DFT results

optB88-vdW on rev-vdW-DF2 geometries predicts that an ordered monolayer of the silanetriol C2H8O3Si (O-H* + R-Si(OH)3 → O-Si(OH)2R* + H2O, R = ethyl) on α-cristobalite SiO2(101) (4.9 single silanols/nm²) (remark: not checked against measurements; the silanes aren't cross-linked; a small difference, which magnifies errors) has an incremental reaction energy per added molecule (2.45 → 4.90 nm⁻², negative if exothermic) of -0.9 eV.
scalar-relativistic r²SCAN gives an isolated neutral Ni–Pt atom pair (lowest electronic state found, spin-unrestricted) a Nα − Nβ at R = 0.8 Å of 0.00, a Nα − Nβ at R = 0.9 Å of 0.00, a Nα − Nβ at R = 1 Å of 0.00, a Nα − Nβ at R = 1.1 Å of 2, a Nα − Nβ at R = 1.2 Å of 2 and a Nα − Nβ at R = 1.3 Å of 2.
optB88-vdW//rev-vdW-DF2 predicts that the reaction ZnCl2* → ZnCl* + Cl* on Rh(111) (remark: this method puts whole depositions too far uphill) has a ΔrE for separately adsorbed species of -0.29 eV.
r²SCAN+rVV10//rev-vdW-DF2 gives the reaction CH2NH2* → CH2NH* + H* on Si-terminated TaSi2(10-12) (remark: the same calculation in rev-vdW-DF2 missed its lab check) an activation barrier relative to the adsorbed reactant of 1.37 eV.
ωB97M-V/SMD//B3LYP-D4 predicts that the aqueous oxidation of the Si-H bond of Si(OSiH3)3-H (a cluster model of silicon's native oxide) by HO2⁻ (3 further explicit waters, etchant at 1 mol/L, multistep oxidation) (remark: this method missed its lab check) has an electronic energy ΔE of the prereaction complex referenced to the free reactants of -32.1 kJ/mol, an Eel(TS1, Si-O formation) − Eel(separated reactants) of -32.0 kJ/mol, a ΔE_elec of the intermediate (adduct) vs. separated reactants of -75.6 kJ/mol and an E_elec(PC) rel. to isolated reactants of -525.0 kJ/mol.
harmonic transition-state theory on optB88-vdW//rev-vdW-DF2 gives the reaction cyclo[CCCCHCHCH]* → CCHCHCHCC* on Ir(211) (remark: the same calculation in rev-vdW-DF2 missed its lab check on barriers) a log10 of the forward rate constant in s⁻¹ at 200 °C of 1.9, a log10 of the forward rate constant in s⁻¹ at 300 °C of 3.8, a log10 of the forward rate constant in s⁻¹ at 400 °C of 5.1 and a log10 of the reverse rate constant in s⁻¹ at 300 °C of 3.3.
DFT (r2SCAN) predicts that S on O's site next to interstitial H in monoclinic HfO2 (P21/c) (charge +3, at a 3-fold site of O, C1 symmetry, local vibrational mode: the 2nd highest of 2, a bend or wag of H across its bond to O) has a fraction of the mode's kinetic energy localized on the defect's H atom of 0.88 and a normalized kinetic energy distribution (KED) weight in the mode for a neighboring O atom 0.98 Å away from the defect's H of 0.06.
LAK on r²SCAN geometries gives a Ga atom (bonded to 4 O; 3.71 Å from the defect) at an O vacancy holding one H (charge -1; as H on metal; the missing O was bonded to 3 Ga; nearest metals Ga at 1.3 Å, Ga at 2.0 Å, Ga at 2.4 Å, Ga at 3.0 Å and Ga at 3.5 Å) in amorphous Ga-Zn oxide (Ga:Zn = 5:1) (remark: such values missed their lab check; a learned potential made the glass; metals trap two of the electrons, and in HSE06 such forms are almost never as stable as charge +1) a ⁷¹Ga quadrupole coupling constant (C_Q) of 26.6 MHz.
r²SCAN+rVV10 on r²SCAN geometries gives the recoil ejection of Cl from the surface of dimerized Si(100) (2×1) with a single Cl chemisorbed on every dimer atom (kick 25° from the outward normal at a random open azimuth to the Cl atom, which has 1 Cl-Si bond to the surface and is outermost, 1.18 nm² cell at 0 K) (remark: the same calculation in r2SCAN missed its lab check on differences between elements' cohesive energies) an unrelaxed removal energy of neutral Cl (all atoms fixed) of 4.19 eV.
r²SCAN ΔSCF on r²SCAN+rVV10 geometries predicts that a C atom (bonded to 2 C and O, and to Si of the surface) of intact adsorbed acetylacetone (enol) on clean (001)-oriented C54 TiSi2 surface (coverage 0.64 per nm²) (remark: not checked against measurements; the thin slab distorts; the surface is metastable, as it has a lower form) has a core-level C 1s binding-energy shift (relative to C bonded to O and 2 C in gaseous Hacac, 1.31, 1.38 and 1.49 Å from its heavy neighbours, after adding the adsorbate-free surface's work function) of -3.00 eV, an initial-state part of the C 1s shift (relative to C bonded to O and 2 C in gaseous Hacac, 1.31, 1.38 and 1.49 Å from its heavy neighbours, after adding the adsorbate-free surface's work function) of -0.41 eV and a final-state (screening) part of the C 1s shift (relative to C bonded to O and 2 C in gaseous Hacac, 1.31, 1.38 and 1.49 Å from its heavy neighbours, after adding the adsorbate-free surface's work function) of -2.59 eV.
HSE06 on r²SCAN geometries gives the twin lamella three spacings thick on (111) in CdS (F-43m) (both faces together) (remark: not checked against measurements) a fault energy per unit area of -11.4 mJ/m².
rev-vdW-DF2 gives surface-bound SiF3N(CH3)2 on (10-11)-oriented hexagonal MoSi2 with silicon termination (remark: this method missed its lab check) an adsorption energy ΔE_ads (exothermic negative) of -0.51 eV and an E_f vs. CH4(g), NH3(g), SiH4(g), HF(g) and H2(g) of -3.09 eV.
PBE0-D3(BJ)//ωB97X-D3(BJ) predicts that the gas-phase dissociation BH2(NMe3) → BH(NMe3) + H (remark: not checked against measurements; a ground state's spin is unsure) has an energy required to break the bond at T = 0 K of 4.27 eV.
harmonic transition-state theory on rev-vdW-DF2 predicts that the reaction AlH2* → AlH* + H* on Pt(111) (remark: this method missed its lab check on barriers; a bond is so stretched that an adsorbate may be little more than its pieces) has a log10 of the forward rate constant in s⁻¹ at 200 °C of 12.6, a log10 of the forward rate constant in s⁻¹ at 300 °C of 12.7 and a log10 of the forward rate constant in s⁻¹ at 400 °C of 12.7.
scalar-relativistic LDA gives an isolated neutral Cu–Tc atom pair (lowest electronic state found, head-on collision, by centre-of-mass energy) (remark: not checked against measurements) a r_min(E = 1 eV) of 1.726 Å, a r_min(E = 3 eV) of 1.648 Å, a r_min(E = 10 eV) of 1.485 Å, a r_min(E = 30 eV) of 1.274 Å, a r_min(E = 100 eV) of 1.031 Å and a r_min(E = 300 eV) of 0.812 Å.
DFT (r2SCAN) gives an O atom (neighbours Ga at 1.98 Å (which has 6 O), In at 2.06 Å (5 O), In at 2.09 Å (5 O); 3.71 Å from the defect) at an O vacancy holding one H (charge +1; as H on metal; the missing O was bonded to 1 In, 1 Ga and 2 Zn; nearest metals Zn at 1.9 Å, Zn at 2.0 Å, Ga at 2.9 Å, Ga at 3.0 Å and In at 3.7 Å) in a-In–Ga–Zn–O with cation ratio In:Ga:Zn = 4:2:3 (remark: such values missed their lab check; a learned potential made the glass; includes a lasting rearrangement of the glass) a ¹⁷O QCC (C_Q) of 5.64 MHz and a η (EFG) of 0.73.
RPBE//rev-vdW-DF2 gives the reaction NbH(Cp)* → NbH* + (Cp)* on Si-terminated NbSi2(10-12) (remark: this method puts whole depositions too far uphill; the surface itself rearranges) a ΔrE for separately adsorbed species of 2.40 eV.
ωB97X-D3(BJ) gives gaseous MoF4(OH) (name: tetrafluoro(hydroxo)molybdenum) a zero-point energy EZP of 0.643 eV, a lowest harmonic vibrational frequency of 124 cm^-1 and a maximum harmonic vibrational wavenumber of 3764 cm^-1.
ωB97X-D3(BJ) gives gaseous MgS⁻ (doublet, anion of: magnesium monosulfide) a distance between Mg and S of 2.197 Å.
ωB97M-V/SMD//B3LYP-D4 predicts that the aqueous cleavage of the Si-O bond of Si(OH)3-OSO2OH (a cluster model of SiO2 in sulfuric acid) by H3PO4 (3 further explicit waters, etchant at 1 mol/L, associative path) (remark: this method missed its lab check) has a relative Gibbs energy of the pre-reactive complex (25 °C, separated reactants as zero) of -23.5 kJ/mol, a Gibbs free energy of the first transition state (Si-O bond formation) relative to the separated reactants at 25 °C of 13.1 kJ/mol, a ΔG(INT) vs. separated reactants (adduct, 25 °C) of 12.4 kJ/mol and a Gibbs free energy change from the separated reactants to the product complex at 25 °C of -29.5 kJ/mol.
HSE06 on r²SCAN+rVV10 geometries gives antipolar orthorhombic (Pbca) ZrO2 with Zn on 6.25% of the cation sites and compensating vacancies on 3.12% of the O sites (stress-free, one quasi-random Zr30Zn2O62 cell) (remark: not checked against measurements) a calculated band-gap energy (counting any defect levels) of 5.1 eV.
RPBE gives the Σ21 (541)[-111] symmetric tilt grain boundary in fcc Ag (remark: the same calculation in r2SCAN missed its lab check; may depend on the cell's size) a GB energy of 0.390 J/m^2.
DFT (PBEsol) predicts that Ge on C's site next to a vacancy of C in C (Fd-3m) (in the lowest form on its migration path) (remark: the same calculation in r2SCAN missed its lab check) has a P_min (q = -2, EF at VBM), lowest principal value of the elastic dipole tensor Pij (P > 0 for expansion) of -15.4 eV, a middle eigenvalue of the elastic dipole tensor, charge state -2, EF at the valence band maximum (positive for lattice expansion) of 31.4 eV and a largest principal value of the elastic dipole tensor in charge state -2 with the Fermi level at the VBM (positive for lattice expansion) of 31.4 eV.
DFT (r2SCAN) gives a sulfur atom occupying an oxygen lattice site (S_O) in beta-Ga2O3 (in its lowest form at each charge) (remark: not checked against measurements) a transition level (2+/0) above Ev of 0.65 eV, a pressure coefficient of the (+2/0) charge transition level with respect to the valence band edge of 3 meV/GPa and a shift per unit pressure of the (+2/0) trap depth measured from the conduction band edge, EC − ET of 43 meV/GPa.